DFT results

Within r2SCANh, β-zinc pyrophosphate is found to have a theoretical band-gap energy of 5.55 eV.
trigonal As4 B1 Ga1 Sb2 (space group P3m1, No. 156) was studied in HSE06, where its theoretical band-gap energy equals 0.00 eV.
lonsdaleite germanium was studied in TASK, where its theoretical band-gap energy equals 0.45 eV.
Within r2SCAN, rhombohedral As1 La2 Te1 (space group R-3m, No. 166) is found to have a theoretical band-gap energy of 0.00 eV.
rhombohedral K3 Rb3 S2 Se3 Te1 (space group R3, No. 146) was studied in DD-RSH-CAM+SOC, where its theoretical band-gap energy equals 2.78 eV.
alpha-PbO2 (space group Pbcn) was studied in HSE12, where its theoretical band-gap energy equals 0.48 eV. In experiments on PbO2 (β, P42/mnm), the optical gap is 1.7 eV.
Within OFR2, tetragonal C1 Ca1 In1 Y2 (space group P4/mmm, No. 123) is found to have a theoretical band-gap energy of 0.00 eV.
Within r2SCAN, cubic magnesium silicide (Mg2Si) (space group Fm-3m, No. 225) (under 6 GPa) is found to have a theoretical band-gap energy of 0.34 eV. As measured, Mg2Si (antifluorite, Fm-3m) at ambient pressure has a band gap of 0.78 eV.
hexagonal C2 P1 Sb1 Zr4 (space group P-6m2, No. 187) was studied in HSE06, where its theoretical band-gap energy equals 0.00 eV.
Within HSE03, orthorhombic Hf1 N2 Pt3 Zr4 (space group Fmmm, No. 69) is found to have a theoretical band-gap energy of 0.00 eV.
orthorhombic germanium ditelluride (GeTe2) (space group Fdd2, No. 43) was studied in HSE06, where its theoretical band-gap energy equals 1.34 eV. As measured, GeTe2 (phase not stated) has an optical gap of 0.84 eV (film, annealed at 80 °C, partly crystallised, Tauc plot).
Within DD-RSH-CAM+SOC, IrSbP (space group P21/c) (-3% biaxial strain in the (001) plane) is found to have a theoretical band-gap energy of 0.97 eV.